Calculated properties

- Hg4MgS4Se [R3m]: DFT (r2SCAN) softest optical mode frequency at q = 0 (negative if unstable) 18.19 cm⁻¹